formula, space group, case, theory, result
monoclinic intermetallic Ta11MoIr12, "Cm, #8", -, DFT-PBEsol, density of states within about 0.4 eV of the Fermi energy 0.743 states/eV per atom
Sn7Ge6Si3, Pm, "Pb substituting for Sn (site 1 of 7), 1 in 14", DFT-r2SCAN, substitution energy 0.49 eV